DFT results

Within LDA, the polar Pca2₁ phase of Hf0.5Zr0.5O2 with 12.5 cat.% Sc and 6.25 cat.% Mo (stress-free, one quasi-random Hf13Zr13Sc4Mo2O64 cell, single domain, axis 1 the long one and 3 along the polarization as counted from fluorite) (remark: not checked against measurements) is found to have an elastic constant C11 of 363 GPa, an elastic constant C22 of 374 GPa, an elastic constant C33 of 369 GPa, an elastic constant C23 of 124 GPa, an elastic constant C13 of 110 GPa and an elastic constant C12 of 140 GPa.

solid-state HgI2 (layered structure, space group P42/nmc, 8 formula units per primitive cell) was studied in PBE0-D4//rev-vdW-DF2 (remark: the same calculation in rev-vdW-DF2 missed its lab check on differences between like compounds; melting and decomposition are ignored), where its decimal logarithm of the saturated vapour pressure in Pa at 25 °C equals -4.0, its decimal logarithm of the saturated vapour pressure in Pa at 100 °C equals -0.6, its decimal logarithm of the saturated vapour pressure in Pa at 150 °C equals 1.0, its decimal logarithm of the saturated vapour pressure in Pa at 200 °C equals 2.2 and its solid–vapour equilibrium temperature at 1 Torr equals 470 K.

An O atom (bonded to 2 In and 2 Zn; 3.07 Å from the defect) at an O vacancy (charge +2; the missing O was bonded to 3 In and 1 Zn; nearest metals Zn at 2.0 Å, In at 2.2 Å, In at 2.6 Å, Zn at 2.8 Å and In at 3.2 Å) in In-Ga-Zn oxide (amorphous, 2:1:2 metal atomic ratio) was studied in HSE06 on r2SCAN geometries (remark: such values missed their lab check; a learned potential made the glass), where its ¹⁷O QCC (C_Q) equals 2.24 MHz.

One H2O molecule in amorphous TiSi2O6 (at one cell's bottleneck, in a ring of 3 Ti, 6 Si and 9 O atoms, centred 2.05 Å from the nearest atom of the undisturbed glass, closest contact H to O 1.85 Å) was studied in transition-state theory on r2SCAN+rVV10 (remark: not checked against measurements; a learned potential made the glass; bonds of the glass change; a lower path may be missing; uncertain by an order of magnitude or more; a real film may be far more permeable), where its log10 P at 200 °C for that cell (dilute-gas permeability P in mol/(m·s·Pa)) equals -18.3, its log10 P at 400 °C for that cell (dilute-gas permeability P in mol/(m·s·Pa)) equals -17.4 and its log10 P at 900 °C for that cell (dilute-gas permeability P in mol/(m·s·Pa)) equals -16.2.

A W atom (in CH3F4W; bonded to 4 F and C, and to O of the surface) of the adsorbed product of the step O-WF5* + AlMe3 → O-WMeF4* + AlMe2F (earlier: WF6 binds at O-H and loses F as HF) on silanol-terminated SiO2 (α-cristobalite, (101) face) with 4.9 single ≡Si–OH sites per nm² (coverage 0.61 per nm²) was studied in PBEsol ΔSCF on r2SCAN+rVV10 geometries (remark: not checked against measurements; the product may have lower forms; less sure, as electrons probably drifted into a level that the hole pulls down; less sure for a transition metal in a compound), where its ΔBE(W 4f7/2) vs. gas-phase WF6 (reference W bonded to 6 F) equals -2.66 eV.

Within LDA, rutile-phase TiO2 doped substitutionally with 1 Sc in place of Ti and interstitially with 1 Li per 16 formula units (lowest arrangement found, stress-free, space group P1, the ideal rutile cell's axes a ≤ b) (remark: the same calculation in r2SCAN+rVV10 missed its lab check; the rutile cell can't hold a distortion that may lower it; undoped rutile TiO2 comes out much too soft) is found to have a soft-mode wavenumber along a of 126 1/cm, a soft-mode frequency ωs in the b direction of 126 1/cm, a polar soft-mode frequency ωSM along c of 146 1/cm, a soft-mode fraction of the ionic dielectric constant along a of 0.10, a fraction of the b-axis ionic permittivity due to the soft mode of 0.16 and a c-axis soft-mode contribution normalized to the c-axis ionic dielectric constant of 0.31.

a 5-atom Ir cluster on hydroxylated α-Al2O3(0001), with 15.3 bridging OH per nm² (lowest form found, unreacted with the surface) was studied in r2SCAN+rVV10 (remark: this method missed its lab check; the intact adatom is only metastable), where its −E_form per atom of the adsorbed cluster, relative to isolated adatoms (positive = stable) equals 2.79 eV and its adatom detachment energy (one atom, final state an isolated adatom) equals 3.31 eV.

gaseous Cr(CO)5(SMe2) (name: pentacarbonyl(dimethyl sulfide)chromium) was studied in ωB97M-V without VV10//ωB97X-D3(BJ), where its dipole moment μ equals 4.93 D.

Within rev-vdW-DF2, an ordered monolayer of the carboxylic acid C13H26O2 (R-COOH → RCOO* + ½ H2, R = dodecyl) on bare Al(111) (4.15 molecules per nm², 2 per cell) (remark: this kind of calculation missed its lab check; such changes were mostly too negative; a thicker slab binds a little more weakly) is found to have a change in work function after coating (Δφ) of -1.57 eV.

A substitutional S impurity (SC) in carbon (C) (space group Fd-3m, no. 227) (net spin 0 μB at charge 0 and 1 μB at charge -1) was studied in r2SCAN (remark: a lower electronic state was found; one charge would lose its carrier to a band; such values missed their lab check), where its Franck–Condon relaxation energy in charge state 0 after a vertical transition from charge state -1 equals 0.19 eV, its Huang–Rhys factor for lattice relaxation after the charge-state change -1 → 0, evaluated in charge state 0 equals 2.6, its accepting-mode phonon energy ħΩ for charge state 0, along the 0/-1 configuration coordinate equals 73 meV, its Franck–Condon relaxation energy in charge state -1 after a vertical transition from charge state 0 equals 0.16 eV, its Huang–Rhys factor for lattice relaxation after the charge-state change 0 → -1, evaluated in charge state -1 equals 2.3 and its accepting-mode phonon energy ħΩ for charge state -1, along the 0/-1 configuration coordinate equals 69 meV.

Al(Me-amd)(CH3)2 adsorbed on Al-terminated NiAl(100) (Me-amd: N,N'-dimethylacetamidinate) was studied in rev-vdW-DF2 (remark: some starts fell apart, so it may be short-lived), where its shortest Al_ads–Al_surf distance equals 2.54 angstrom, its minimum adsorbate–surface C–Al distance equals 2.10 angstrom, its minimum adsorbate–surface N–Al distance equals 2.00 angstrom, its d_max(Al-C) within the adsorbate equals 2.35 angstrom, its Al–N bond distance in the adsorbate equals 2.02 angstrom and its d_max(C-N) within the adsorbate equals 1.54 angstrom.

Within r2SCAN, an O atom (bonded to 1 In and 3 Zn at 1.95 to 2.12 Å) in amorphous InGaZnO4 (cooled at 3 K/ps) (defect-free, quenched sample 6) (remark: such values missed their lab check; a learned potential made the glass) is found to have a ¹⁷O QCC (C_Q) of 1.76 MHz and an electric field gradient asymmetry parameter of 0.89.